First-principles data

When a neutral vacant iridium site (Va_Ir) in IrCu2 (space group P-3m1) (biaxially strained by -1.5% in the (0001) plane ({111} in cubic notation), cell of 27 atoms) is calculated with GGA-PBE, the electronic DOS in a window of about ±0.4 eV centered on the Fermi energy is 0.651 states/eV per atom.
When substitutional nitrogen on the oxygen site (N_O) in OsO3 (osmium(VI) oxide) (space group Pm-3m) (1/24 substitution) is calculated with GGA-PBE, the electronic DOS in a window of about ±0.4 eV centered on the Fermi energy is 0.363 states/eV per atom.
When V substituting for Zr in HfZrMo4 (space group F-43m) (1 in 4) is calculated with GGA-PBEsol, the electronic DOS in a window of about ±0.4 eV centered on the Fermi energy is 0.643 states/eV per atom.
When HfZrN2 (space group P-3m1) is calculated with GGA-PBEsol, the electronic DOS in a window of about ±0.4 eV centered on the Fermi energy is 0.255 states/eV per atom.
When substitutional carbon on the nitrogen site (C_N) in HfAlN (space group Pmn21) (25% C-doped) is calculated with GGA-PBE, the electronic DOS in a window of about ±0.4 eV centered on the Fermi energy is 0.179 states/eV per atom.
We ran RPBE on BaCuP (space group P63/mmc) and found that its electronic DOS in a window of about ±0.4 eV centered on the Fermi energy is 0.222 states/eV per atom.
We ran RPBE on Cu (copper) (space group Fm-3m) and found that its electronic DOS in a window of about ±0.4 eV centered on the Fermi energy is 0.333 states/eV per atom.
We ran GGA-PBEsol on Si substituting for As in In2PAs (space group R-3m) (14.3% Si) and found that its electronic DOS in a window of about ±0.4 eV centered on the Fermi energy is 0.460 states/eV per atom.